First-principles data

r2SCAN+rVV10 gives a Mn substitutional on Li (Mn_Li) (site 1 of 2) in Li₂PbF₆ (space group R3, #146) (1 out of 8) a net μ_spin per cell of 5.926 μ_B and a maximum local spin moment of 3.904 μ_B.
HSE06 hybrid DFT gives a Be substitutional on Pd (Be_Pd) in VPd₃ (space group Pm-3m, #221) (1 out of 24) (remark: doubtful) a net μ_spin per cell of 15.38 μ_B.
r2SCAN meta-GGA gives Al substituting for Mn in MnGa4 (space group Im-3m) (1 in 8) (remark: doubtful) a net μ_spin per cell of 1.176 μ_B.
r2SCAN meta-GGA predicts that a neutral Sn-on-Te antisite (Sn_Te) (5-fold site) in Cs₂PbSn₂Te₄ (space group C2/m, #12) (supercell size: 27 atoms) has a net μ_spin per cell of 2 μ_B and a maximum local spin moment of 0.525 μ_B.
PBEsol+U gives a Ni substitutional on In (Ni_In) in InN (space group F-43m, #216) (1 out of 16) a net μ_spin per cell of 2.927 μ_B and a maximum local spin moment of 1.819 μ_B.
DFT (PBEsol) gives a Nb substitutional on Si (Nb_Si) in α-cristobalite SiO₂ (space group P4₁2₁2, #92) (25% Nb doping) a net μ_spin per cell of 1 μ_B and a maximum local spin moment of 0.397 μ_B.
r2SCAN+D3(BJ) predicts that an As substitutional on O (As_O) (site 3 of 3) in Ba₂WO₃F₄ (space group Cc, #9) (1 out of 12) has a net μ_spin per cell of 1 μ_B and a maximum local spin moment of 0.441 μ_B.
r2SCAN meta-GGA gives a neutral vacant Al site (Va_Al) in CsAlCl₄ (space group Pnma, #62) (supercell size: 24 atoms) a net μ_spin per cell of 1 μ_B and a maximum local spin moment of 0.449 μ_B.
SOGGA11 predicts that a Cu substitutional on Co (Cu_Co) in ScCo₄Al (space group F-43m, #216) (1 out of 16) (remark: doubtful) has a net μ_spin per cell of 9.785 μ_B.
r2SCAN meta-GGA predicts that a Mo substitutional on Sr (Mo_Sr) in SrSiO₃ (space group Pm-3m, #221) (1 out of 7) has a net μ_spin per cell of 4 μ_B and a maximum local spin moment of 3.207 μ_B.
r2SCAN meta-GGA gives a Bi substitutional on Ge (Bi_Ge) (site 2 of 2) in MgSnGe₂O₆ (space group R3, #146) (1 out of 8) (remark: doubtful: the moment doesn't fit the electron count, so bands are partly filled on this k-mesh) a net μ_spin per cell of 0.567 μ_B and a maximum local spin moment of 0.036 μ_B.
LMBJ predicts that an In substitutional on Sn (In_Sn) in rhombohedral CdSnO₃ (1 out of 8) has a net μ_spin per cell of 1 μ_B and a maximum local spin moment of 0.140 μ_B.
r2SCAN meta-GGA predicts that In substituting for Al (next to 6 Al, 4 Co and 4 Cu) in CoNi2Cu2Al5 (space group P4mm) (1 in 20) (remark: doubtful) has a net μ_spin per cell of 3.175 μ_B.
rVV10 gives a Mo substitutional on Pb (Mo_Pb) in tetragonal PbO (1 out of 16) (remark: doubtful: the moment doesn't fit the electron count, so bands are partly filled on this k-mesh) a net μ_spin per cell of 1.852 μ_B and a maximum local spin moment of 0.874 μ_B.
DFT (PBEsol) gives S substituting for I (next to 3 K, 2 Na and 1 Tl) in K2NaTlI4 (space group P2/m) (1 in 16) a net μ_spin per cell of 1 μ_B and a maximum local spin moment of 0.287 μ_B.
DFT (PBEsol) gives a Cu substitutional on Si (Cu_Si) in ZnSiO₃ (space group Ibam, #72) (1 out of 8) a net μ_spin per cell of 1 μ_B and a maximum local spin moment of 0.238 μ_B.
DFT (PBEsol) predicts that a neutral native Al interstitial (Alᵢ) in CePtAl₄Ge₂ (space group R-3m, #166) (supercell size: 32 atoms) has a net μ_spin per cell of 2.48 μ_B and a maximum local spin moment of 0.523 μ_B.
mBEEF predicts that a Mo substitutional on Ge (Mo_Ge) in tetragonal GeO₂ (1 out of 8) has a net μ_spin per cell of 2 μ_B and a maximum local spin moment of 1.694 μ_B.
SOGGA11 gives a neutral native O interstitial (Oᵢ) in FeOBr (space group P2/c, #13) (supercell size: 24 atoms) a net μ_spin per cell of 0.000 μ_B and a maximum local spin moment of 3.646 μ_B.
r2SCAN meta-GGA gives a neutral Ni-on-Ti antisite (Ni_Ti) (site 2 of 2) in Ti₃Ni₄As₄ (space group I-42m, #121) (supercell size: 33 atoms) a net μ_spin per cell of 2.002 μ_B and a maximum local spin moment of 0.967 μ_B.
optB88-vdW predicts that an Ir substitutional on Sb (Ir_Sb) (site 1 of 2) in Ca₂Sb₂O₇ (space group Imma, #74) (1 out of 8) has a net μ_spin per cell of 2 μ_B and a maximum local spin moment of 1.120 μ_B.
r2SCAN meta-GGA predicts that a Hf substitutional on Y (Hf_Y) in Ba₂YOsO₆ (space group Fm-3m, #225) (1 out of 4) (remark: not the ground state) has a net μ_spin per cell of 11 μ_B.
optPBE-vdW predicts that a Si substitutional on Al (Si_Al) in MnAlF₅ (space group Cmcm, #63) (1 out of 6) has a net μ_spin per cell of 29 μ_B and a maximum local spin moment of 4.452 μ_B.
r2SCAN+rVV10 gives a Cd substitutional on Ni (Cd_Ni) in O1-NiO₂ (5.56% Cd doping) a net μ_spin per cell of 2 μ_B and a maximum local spin moment of 0.292 μ_B.